First-principles data

- Fe2Ni9Pt [P4/mmm], (001) in-plane biaxial strain of +3%, no out-of-plane cell relaxation: DFT (PBE) net moment 0.95 μB/atom
- Zr2AlC MAX phase [P63/mmc]: DFT-LDA density of states within about 0.2 eV of the Fermi level 0.341 states/eV per atom
- Co2Ag2AlP [P3m1]: DFT-LDA (remark: doubtful: it includes the strain energy of another functional's geometry) energy of formation -0.03 eV/atom
- NbMoCN [P3m1]: MACE-MPA-0 (machine-learned potential) (remark: without LO-TO splitting) top optical phonon 555 cm-1
- CdS [P63mc], +0.5% isotropic strain within the (10-10) plane: HSE06@PBE computed smallest direct gap 2.015 eV; vs observed: unstrained CdS (sphalerite, F-43m): band gap = 2.42 eV (298 K)
- 14H-CSi, uniaxial [1-100] strain of +1.6%: HSE06@PBE computed smallest direct gap 3.891 eV; vs observed: unstrained CSi (3C, F-43m): smallest direct gap = 6.0 eV (298 K)
- tetragonal O3RuSr [I4/mcm]: DFT (PBEsol) density of states within about 0.4 eV of the Fermi level 0.576 states/eV per atom, spin polarisation near the Fermi level -17.06 %, largest spin moment on one atom 1.094 μB; vs observed: O3RuSr (perovskite, Pnma): ordered moment = 1.4 μB (for Ru, neutron diffraction)
- rock salt AlN: r2SCAN meta-GGA static permittivity 17.9; vs observed: AlN (wurtzite, P63mc): static permittivity = 9.14 (average)
- GeO6PbSiSr [Pmmm], +3% isotropic strain within the (001) plane: DFT (PBEsol) energy relative to the unstrained cell 24.52 meV/atom, mean in-plane stress, positive in tension 11.85 GPa
- Br2MoN2W [P-6m2], same cell size and shape as WMoN2Cl2: PBE+D3(BJ) density of states within about 0.2 eV of the Fermi level 0.639 states/eV per atom
- Fe4Pt [I4/mmm]: PET-OMat-S (machine-learned potential) energy of formation -0.06 eV/atom
- TiCo2Al [P4/mmm], -2.4% uniaxial strain along [001], other dimensions held: DFT (PBEsol) lowest optical phonon at the zone centre (negative if imaginary) 207.6 cm⁻¹
- Se4SnW [P-6m2]: DFT-LDA computed band gap 0.00 eV
- Pt2GeSi [Pmc21], +1.12% shear strain between [001] and [100]: RPBE density of states within about 0.2 eV of the Fermi level 0.231 states/eV per atom
- CrLiS2 [C2/m], -1.6% isotropic strain within the (001) plane: DFT (PBEsol) net moment 0.00 μB/atom
- Mo3N4W [P-6m2]: DFT (PBE) (remark: doubtful: it includes the strain energy of another functional's geometry) energy relative to the P-3m1 order -0.146 meV/atom
- Si4TaTi2V [Pmmm], +1.5% [010] uniaxial strain, lateral dimensions fixed: WC computed band gap 0.00 eV
- Ba [Fm-3m]: WC density of states within about 0.2 eV of the Fermi level 1.637 states/eV per atom, mean Fermi velocity 3.168 10⁵ m/s
- AgLaO2 [R-3m]: DFT (PBE) (remark: doubtful) hole mass (harmonic mean over directions) 1.306 m_e
- Co4GeSi [P-6m2], on the lattice of Pd4GeSi: DFT (PBE) net moment 0.73 μB/atom
- A15 Mo3Pt: PBEsol+SOC density of states within about 0.2 eV of the Fermi level 0.960 states/eV per atom
- Si4Ti3Zr [Pm]: LAK density of states within about 0.2 eV of the Fermi level 0.276 states/eV per atom
- MgSe3Si [Cm], at 1.5 gigapascals: rVV10 lattice constant a 14.28 Å, lattice constant b 3.624 Å, lattice constant c 9.329 Å, density 3.987 g/cm³, mean distance to the nearest neighbour 2.419 Å, mean distance from the Mg site to its first shell of neighbours 2.653 Å
- GeO8Si3 [C2]: LAK hole mass (harmonic mean over directions) 2.454 m_e
- CrTi6C4Al [P-6m2], +1% biaxial strain in the (0001) plane: MACE-MPA-0 (machine-learned potential) energy relative to the unstrained cell 3.051 meV/atom, mean in-plane stress, positive in tension 3.840 GPa
- MgO2Zn [P-4m2], at 10 gigapascals: rigid-ion Morse (force field) volume 11.2 Å³/atom
- monoclinic BaBiO3 [C2/m], +1.5% biaxial strain in the (001) plane, other dimensions held: DFT (PBEsol) density of states within about 0.2 eV of the Fermi level 0.039 states/eV per atom, energy relative to the unstrained cell 5.083 meV/atom, mean in-plane stress, positive in tension 3.560 GPa
- Bi2MgNi2Ti [R3m], -1% isotropic strain within the (0001) plane: DFT (PBEsol) lattice constant a 4.250 Å, lattice constant c 21.31 Å, density 9.081 g/cm³, mean distance to the nearest neighbour 2.576 Å, shortest distance from Mg to its first shell of neighbours 2.646 Å, longest distance from Mg to its first shell of neighbours 3.031 Å
- CoLi8O6 [P63cm]: DFT (PBE) volume 9.6 Å³/atom
- AlN6Sc3Y2 [Cm]: DFT (PBE) energy of formation -1.60 eV/atom
- Ge2N2O [Cc], uniaxial [010] strain of +1%: WC mean electron mass 0.33 m_e
- Cl3P3Sb4 [Cm]: DFT-LDA (remark: doubtful: it includes the strain energy of another functional's geometry) energy of formation -0.20 eV/atom